HSEsol run on HfZr₃P₄I₄ (#156) (remark: doubtful: it includes the strain energy of another functional's geometry) finished: alloy formation enthalpy from the P3m1 parent compounds ZrPI and HfPI = -0.103 meV per atom